Rb2Mg5P4 (Cmcm, no. 63) / r2SCAN / computed band gap 2.6 eV
Fe(VO)2(PO4)2 (P21/c) / HSE06 / computed band gap 2.3 eV
K4Bi2O5 (P-1) / r2SCAN / computed band gap 3.0 eV
HfTi4Ta3N8 (R-3m, no. 166) / r2SCAN / computed band gap 0.0 eV
Sr2La2CoFeO8 (Pm, no. 6) / HSE06 / computed band gap 1.7 eV
Ca2Mg3Cd (P63/mmc, no. 194) / r2SCAN / computed band gap 0.0 eV
CsNa2SbO4 (I-42m, no. 121) / r2SCAN / computed band gap 3.2 eV
Ca6Ge2O (Fm-3m) / HSE06 / computed band gap 0.8 eV
CaBiS2F (P4/nmm, no. 129) / HSE06 / computed band gap 1.1 eV
Na4CaGe2Se6 (C2, no. 5) / HSE06 / computed band gap 2.8 eV
Cs2SrFeBr6 (C2/m) / r2SCAN+U+rVV10 / computed band gap 3.2 eV
La2AgS4 (P21/c, no. 14) / r2SCAN / computed band gap 2.1 eV
MnCr3P6Te2O24 (P1, no. 1) / HSE06 / computed band gap 1.7 eV
C9H10N2OS (P21) / r2SCAN+rVV10 / computed band gap 2.8 eV
TlAgSe (P-6m2) / HSE06 / computed band gap 0.1 eV
CaGa2Br8 (C2/m, no. 12) / HSE06 / computed band gap 4.3 eV
Cs4YNp3S8 (R-3m, no. 166) / HSE06 / computed band gap 1.3 eV
Ti4Sn2C (I4/mmm, no. 139) / r2SCAN / computed band gap 0.0 eV
Ba3Fe2NpO9 (P-3m1, no. 164) / HSE06 / computed band gap 3.7 eV
Sr2Ca2Sb2O (I4/mmm, no. 139) / r2SCAN+rVV10 / computed band gap 1.2 eV
Sr5VN5 (Pbcm, no. 57) / HSE06 / computed band gap 2.3 eV
Na3Ni2PdO6 (C2/m, no. 12) / HSE06 / computed band gap 0.3 eV
TiCrIrAl (F-43m) / HSE06 / computed band gap 0.0 eV
Rb2LiMnBr5 (Cmc21) / HSE06 / computed band gap 4.6 eV